Calculated properties

r2SCAN+rVV10 run on Bi3IrS6 (P21/m) finished: mean Bader basin volume (Bi) = 24.1 Å³, mean Bader basin volume (Ir) = 16.2 Å³, mean Bader basin volume (S) = 25.0 Å³
r2SCAN+U run on Rb2HgNpCl6 (R3, No. 146) finished: magnetic moment = 0.30 μB per atom
r²SCAN run on Ba2Au6SnSb (C2/m, No. 12) finished: resistivity times mean free path along worst axis = 35.2 ×10⁻¹⁶ Ω m²
r2SCAN + SOC run on Cs2SCl4 (I4/mmm) finished: valence spin splitting = 0.00 meV, valence spin splitting coefficient α = 0.00 eV Å, conduction spin splitting = 0.00 meV, conduction spin splitting coefficient α = 0.00 eV Å
r²SCAN run on Ca5LaZn6 (Cmmm) finished: colour CIELAB (L*) = 82, colour CIELAB (a*) = -4, colour CIELAB (b*) = 5, colour CIELAB (C*) = 6
r²SCAN run on Ca4Zn3Ga (R-3m, No. 166) (remark: metallic, and in good metals electrons carry most of the heat) finished: bulk over shear modulus = 1.50, longitudinal sound speed = 4.45 km/s, transverse sound speed = 2.65 km/s, mean sound speed = 2.93 km/s, Debye temperature = 301 K, minimum lattice thermal conductivity = 0.65 W/(m K)
r²SCAN run on Cu2Au8Al (C2/m, No. 12) finished: shear modulus = 23.6 GPa, Young's modulus = 67.4 GPa, Poisson ratio = 0.43, density = 16.1 g/cm³, hydrostatic bulk modulus = 150 GPa, universal anisotropy index = 2.6
r²SCAN run on Y3Mg2Sb3O14 (R-3m) finished: mean Bader charge (Y) = 2.29 e, mean Bader charge (Mg) = 1.77 e, mean Bader charge (Sb) = 3.10 e, mean Bader charge (O) = -1.41 e